Calculated properties

According to B3LYP-D4/C-PCM with no outer waters, the aqueous species RuI2(H2O)4⁺ (doublet state, octahedral geometry) has an internuclear distance of the Ru–I bond of 2.753 Å and a distance between ruthenium and the coordinated water oxygen of 2.042 Å.